Simulation summary

Task: estimate the PBEsol on HSE06 geometries result for an Ag substitutional (Ag_{Ge}) in diamond-cubic Ge (at the measured lattice, charge -2, spin 1/2, about Cs symmetry, nucleus: Ge with 3 Ge at 2.43 to 2.45 Å and 1 Ag at 2.48 Å, with the most spin) (remark: probably depends on the cell's size; sensitive to the k-mesh; the isotropic part lacks core polarization).
Answer: isotropic component of the germanium-73 hyperfine tensor -60.9 MHz and ⁷³Ge dipolar hyperfine constant T (A∥ = a_iso + 2T) -8.24 MHz